When zircon-type LuCrO4 is calculated with r2SCANh, the magnetic moment per atom is 0.2 μ_B/atom. We ran DFT-r2SCAN on orthorhombic LaPdSn2 in Cmcm and found that its magnetic moment per atom is 0.0 μ_B/atom. We ran DFT-r2SCAN on Mo4Ni2C in Fd-3m and found that its magnetic moment per atom is 0.0 μ_B/atom. We ran OFR2 on ErZn12 in I4/mmm (remark: 4f moments left out) and found that its magnetic moment per atom is 0.0 μ_B/atom. We ran r2SCAN+D4 on orthorhombic Bi2S2ICl in Pmm2 and found that its magnetic moment per atom is 0.0 μ_B/atom. We ran r2SCAN+rVV10 on rhombohedral Ti3WC4 in R-3m and found that its magnetic moment per atom is 0.0 μ_B/atom. When orthorhombic Rb3In2Sb3 in Cmcm is calculated with DFT-r2SCAN, the magnetic moment per atom is 0.0 μ_B/atom. We ran r2SCAN+rVV10 on Ta2N in P-31m and found that its magnetic moment per atom is 0.0 μ_B/atom. We ran r2SCANh on CuGeAsTe in Pca21 and found that its magnetic moment per atom is 0.0 μ_B/atom. When orthorhombic BiGaSe3 in Ama2 is calculated with rev-vdW-DF2, the magnetic moment per atom is 0.0 μ_B/atom. When tetragonal Mg2CdZnO4 in I-42m is calculated with r2SCAN+rVV10, the magnetic moment per atom is 0.0 μ_B/atom. We ran r2SCANh on Sr7RhRu8F48 in P1 (remark: the magnetic order is undecided) and found that its magnetic moment per atom is 0.1 μ_B/atom. When Mg2GaCr3S8 in R-3m is calculated with r2SCAN+rVV10, the magnetic moment per atom is 0.0 μ_B/atom. We ran DFT-r2SCAN on cubic Hf4CoAg in F-43m (remark: the magnetic order is undecided) and found that its magnetic moment per atom is 0.0 μ_B/atom. When hexagonal Ba2Ga3Ge in P-6m2 is calculated with r2SCAN+rVV10, the magnetic moment per atom is 0.0 μ_B/atom. We ran DFT-r2SCAN on orthorhombic KCu2NbSe4 in Ama2 and found that its magnetic moment per atom is 0.0 μ_B/atom. We ran r2SCAN+rVV10 on Ta2Ni3Se8 in Pbam and found that its magnetic moment per atom is 0.0 μ_B/atom. We ran DFT-r2SCAN on orthorhombic HfTiP in Pnma (remark: the magnetic order is undecided) and found that its magnetic moment per atom is 0.1 μ_B/atom. When hexagonal WCo7 in P-6m2 is calculated with DFT-r2SCAN, the magnetic moment per atom is 1.1 μ_B/atom. When orthorhombic CaMgAg in Pnma is calculated with r2SCAN+rVV10, the magnetic moment per atom is 0.0 μ_B/atom. When orthorhombic ScInSe3 in Fddd is calculated with DFT-r2SCAN, the magnetic moment per atom is 0.0 μ_B/atom. Experiment gives Cu0.3Ni0.7 (alloy) a saturation moment per atom of 0.17 μB (150 K, 23.4 nm thick film, at 4.5 kOe, polarized neutron reflectometry). When monoclinic Ni7Cu3 in C2/m is calculated with DFT-r2SCAN, the magnetic moment per atom is 0.4 μ_B/atom. When cubic tristrontium dinitride (Sr3N2) in Ia-3 is calculated with r2SCAN+rVV10, the magnetic moment per atom is 0.0 μ_B/atom. We ran r2SCAN+U on orthorhombic ferric antimonate (FeSbO4) in Cmmm and found that its magnetic moment per atom is 0.0 μ_B/atom. When monoclinic Cu2CdSnTe2S2 in C2 is calculated with r2SCAN+rVV10, the magnetic moment per atom is 0.0 μ_B/atom. We ran DFT-r2SCAN on hexagonal LaPt6B2 in P6/mmm and found that its magnetic moment per atom is 0.0 μ_B/atom. When monoclinic Rb2Gd2Sb2Se9 in C2/m is calculated with r2SCAN+rVV10, the magnetic moment per atom is 0.0 μ_B/atom. When triclinic Ba4Sn11IrO16 in P1 is calculated with DFT-r2SCAN (remark: the magnetic order is undecided), the magnetic moment per atom is 0.0 μ_B/atom. When cubic HfSn in P2_13 is calculated with DFT-r2SCAN, the magnetic moment per atom is 0.0 μ_B/atom. We ran DFT-PBEsol on tetragonal La8Hf15Ir16Cu in P-4m2 and found that its magnetic moment per atom is 0.0 μ_B/atom. When hexagonal LiMoN2 in P6_3/mmc is calculated with DFT-r2SCAN (remark: the magnetic order is undecided), the magnetic moment per atom is 0.1 μ_B/atom. We ran DFT-r2SCAN on cubic TiW in Fd-3m and found that its magnetic moment per atom is 0.4 μ_B/atom.